Calculated properties

According to BLYP, Zn5Cd3S8 [Cm, no. 8] (remark: doubtful: it includes the strain energy of another functional's geometry) has a mixing energy relative to ZnS and CdS in the P63mc structure of 18.51 meV atom⁻¹.